With SevenNet-l3i5 (machine-learned potential), we obtain for ZrTiPd2 [P4/mmm] a formation energy of -0.59 eV/atom.
Calculations on MgHgZn6SeSTe6 [Cm] with SevenNet-l3i5 (machine-learned potential) yield a formation energy of -0.55 eV/atom.